Simulation summary

Compound & Space group & Functional & Result \\
\hline
trigonal CuI (copper iodide) & P-3m1 & r2SCAN+rVV10 shifted to the HSE06 gap & photon energy at which the direct absorption coefficient reaches 1 μm⁻¹ 3.04 eV; calculated blueshift of the absorption onset from the bandgap 0.09 eV; photon energy at which the direct absorption coefficient reaches 10 μm⁻¹ 3.95 eV; α at 589 nm (direct transitions only) 0.00 per μm; maximum theoretical PV efficiency for a 0.5-micrometer-thick absorber (direct absorption only) 4.1 % \\
orthorhombic Rb3LiSi4 & Pnma & r2SCAN shifted to the HSE06 gap & real part of the refractive index for E ∥ a at 589 nm 3.33; refractive index at 589 nm for light polarized along b 3.53; refractive index n in the crystallographic c direction at λ = 589 nm 3.13 \\
tetragonal Zr4RhGe & I422 & r²SCAN & energy width ΔE of the hyperbolic window 0.00 eV; average interband ε₂ between 800 and 2500 nm 54 \\
MnFe4IrSi2 & P-4m2 & r²SCAN & magnetization 1.49 T; spin polarisation at the Fermi level -8 % \\